Computed values

| compound | space group | case | theory | result |
|---|---|---|---|---|
| Ba2CoWO6 | Fm-3m | -0.75% biaxial strain in the (001) plane | DFT-PBEsol | density 7.941 g/cm³; mean distance to the nearest neighbour 2.122 Å; shortest distance from Ba to its first shell of neighbours 2.816 Å; longest distance from Ba to its first shell of neighbours 2.839 Å; strain normal to the (001) plane 0.938 % |
| ordered Sc0.75Ga0.25N | P-3m1, trigonal | - | DFT-PBEsol | density 4.269 g/cm³; mean distance to the nearest neighbour 2.097 Å; lattice constant a 3.633 Å; lattice constant c 17.74 Å; mean distance from the Sc site to its 4 nearest neighbours 2.121 Å |
| LaYAl2O6 | I-42m | - | DFT-PBEsol | density 6.021 g/cm³; mean distance to the nearest neighbour 1.993 Å; lattice constant a 5.257 Å; lattice constant c 7.538 Å; mean distance from the Y site to its 4 nearest neighbours 2.328 Å |
| W2NbCrN4 | P3m1, trigonal | - | DFT-r2SCAN | density 12.04 g/cm³; mean distance to the nearest neighbour 2.130 Å; lattice constant a 2.840 Å; lattice constant c 22.45 Å; mean distance from the Nb site to its 6 nearest neighbours 2.228 Å |